DFT results

PET-OMat-S (machine-learned potential) predicts that Co3NiMn4 (space group Im-3m) has an isotropic shear modulus μ (Hill approximation) of 85.87 GPa, an aggregate Young's modulus Y (VRH) of 219.2 GPa, a maximum zone-centre vibrational frequency of the computational cell of 291.9 cm-1, an energy of mixing ΔE_mix (reference states: NiMn and CoMn, both in space group Pm-3m) of 0.231 meV per atom, a Poisson's ratio from the Hill-averaged bulk and shear moduli of 0.276 and a longitudinal sound velocity vl (polycrystalline) of 5.903 km s⁻¹. GGA-PBEsol gives Zn_Al in AlBiB2O6 (space group C2, #5) (1-in-4 replacement) a computed max. energy gap near EF of 3.934 eV and a computed electronic gap between occupied and empty levels of 0.032 eV. GGA-PBEsol gives neutral v_O (6-fold site) in NbEuBa2O6 (space group I4/m, #87) (simulation box of 30 atoms) a mean density of states in a window of roughly ±0.4 eV centred on EF of 0.810 states/eV per atom, a spin polarization near EF of 99.56 %, a net spin magnetization integrated over the cell of 20 Bohr magnetons and a largest on-site spin moment of 6.314 Bohr magnetons. SCAN+rVV10 gives the SnBe2SiP4(100) surface (space group I-4, #82) (5.2-Å-thick slab) an EA of 4.7 eV. GGA-PBEsol gives neutral Mg_Zn in ZnMgSSe (space group P6_3mc, #186) (supercell size: 32 atoms, reference: pure elements) an E_form of -1.1 eV. GGA-PBEsol gives SnIn7Rh2Ca2 (space group P1, #1) (near pair) (remark: doubtful) an E_int of the pair (< 0 for attraction) of 0.215 eV. evGW0@PBEsol gives GaNaK2H6 (space group Fm-3m, #225) a computed E_gap of 3.1 eV. GW (G0W0 from r2SCAN) predicts that N_O (site 8 of 9) in Al2O3 (space group Pm, #6) (1-in-18 replacement) has a computed electronic gap between occupied and empty levels of 4.231 eV. MACE-MPA-0 (machine-learned potential) gives the rocksalt SnSe(110) surface (space group Fm-3m, #225) (8.4-Å-thick slab) a surface energy γ of 0.2 J m-2. DFT-LDA gives a (100) slab of Ba2As (~10 Å thick) a workfunction of 2.3 eV. PET-OMat-S (machine-learned potential) predicts that Pt5Cu (space group C2/m) has a heat of formation of -0.1 eV atom⁻¹. WC gives Au8NbTi (space group P4/m, #83) (remark: doubtful: it includes the strain energy of another functional's geometry) an energy of mixing ΔE_mix (reference states: TiAu4 and NbAu4, both in space group I4/m) of 3.120 meV per atom.